## Mn8BC3 (P422, #89)
DFT-LDA results
remark: doubtful: it includes the strain energy of another functional's geometry
mixing energy relative to Mn2B and Mn2C in the I4/mcm structure: -148.8 meV/atom

## Mn4BC (I422, #97)
HSE03 results
remark: doubtful: the cell and its end members may not have kept one structure
mixing energy relative to Mn2B and Mn2C in the I4/mcm structure: 411.1 meV/atom